Simulation summary

r2SCAN+rVV10 gives KLiTe2 (space group Pnma) a modulus of the lithium nuclear quadrupole coupling e²Qq/h of 0.037 MHz and a Li NQR frequency ν_NQR (highest line) of 0.019 MHz.
DFT (r2SCAN) gives CaIrSn (space group No. 189) a 3d-projected local density of states at the Fermi level per eV per calcium atom of 0.24, a 5d-projected local density of states at the Fermi level per eV per iridium atom of 0.47, a 5s-projected local density of states at the Fermi level per eV per tin atom of 0.045 and a 5p-projected local density of states at the Fermi level per eV per tin atom of 0.57.
DFT (r2SCAN) gives Bi3O4F (space group No. 15) a ΔHf of -1.50 eV per atom.
DFT (r2SCAN) predicts that TaNiB (space group Cmcm) has an electronic density of states at the Fermi level N(EF) of 0.33 per eV per atom.